{"compound": "Ca2CdCuMg2S6", "space_group": "P31m", "method": "rev-vdW-DF2", "remark": "doubtful: it includes the strain energy of another functional's geometry", "formation energy [eV per atom]": -1.27}
{"compound": "ordered Ga0.6Al0.4N", "space_group": "Cm", "system": "neutral Al on the Ga site (site 3 of 3), 30-atom cell, from the pure elements", "method": "r2SCAN", "remark": "doubtful: it includes the strain energy of another functional's geometry", "ΔEf [eV]": -1.99}
{"compound": "GaIn2Sb3", "space_group": "P3m1", "system": "neutral Sb vacancy (next to 3 Ga and 1 In), 24-atom cell", "method": "PBE", "remark": "doubtful", "near-Fermi-level density of states (DOS, window half-width ≈ 0.4 eV) [states/eV per atom]": 0.169}
{"compound": "B1 hafnium mononitride", "system": "neutral H interstitial, 32-atom cell, Hf-rich", "method": "PBEsol", "ΔEf [eV]": 1.39}
{"compound": "WC-type niobium mononitride", "system": "substitutional S on the N site, 5.56% S", "method": "PBE", "near-Fermi-level density of states (DOS, window half-width ≈ 0.4 eV) [states/eV per atom]": 0.113}
{"compound": "ordered PdSi0.75Ge0.25", "space_group": "Pm", "method": "PBE", "remark": "doubtful: it includes the strain energy of another functional's geometry", "formation energy [eV per atom]": -0.50}
{"compound": "HfNb3O8", "space_group": "R-3m", "method": "PBEsol", "a [Å]": 3.584, "c [Å]": 32.99}
{"compound": "CoCuNiRu", "space_group": "I-4m2", "system": "(1 0 0) slab, 3.6 Å film", "method": "LDA", "ionization energy [eV]": 5.07}
{"compound": "SiS2-type beryllium dichloride", "method": "HSE06@PBE", "computed largest gap near EF [eV]": 7.899, "computed energy of the lowest unoccupied state relative to the highest occupied state [eV]": 7.899}
{"compound": "Hf2S3Sn2Te5", "space_group": "Pm", "method": "r²SCAN+D3(BJ)", "mean interatomic distance between tellurium and its 3 nearest neighbouring atoms [Å]": 2.910}
{"compound": "orthorhombic AIS", "system": "(1 1 0) slab, 10.6 Å film", "method": "PBEsol", "ionization energy [eV]": 5.87}
{"compound": "SnGeSi6", "space_group": "P-42m", "system": "neutral Sn-on-Ge antisite, 32-atom cell", "method": "PBEsol", "computed energy of the lowest unoccupied state relative to the highest occupied state [eV]": 0.016}
{"compound": "MgZn3Cd6In6", "space_group": "P1", "method": "PET-OMat-S (machine-learned potential)", "remark": "doubtful: the cell and its end members may not have kept one structure", "energy relative to the composition-weighted average of Mg2Cd3In3 and Zn2Cd3In3 in their Cm forms [meV atom⁻¹]": 1.956}
{"compound": "AlGaLa2O6", "space_group": "I4/m", "system": "substitutional Zr on the La site, 1 in 8", "method": "PBEsol", "net spin magnetisation per cell [μ_B]": 0.925, "largest local spin magnetic moment μ_spin [μ_B]": 0.501}
{"compound": "AlInGa6Sb6As2", "space_group": "Imm2", "method": "PBEsol", "remark": "doubtful: it includes the strain energy of another functional's geometry", "energy relative to the composition-weighted average of InGa3Sb3As and AlGa3Sb3As in their Amm2 forms [meV atom⁻¹]": 0.925}
{"compound": "Ge4Si", "space_group": "I-4m2", "system": "Bi substituting for Ge (site 1 of 5), 1 in 40", "method": "PBE", "a [Å]": 4.061, "c [Å]": 28.64, "average distance from the dopant site to its 4 nearest neighbors [Å]": 2.699, "relative variation of the volume per atom [%]": 1.951}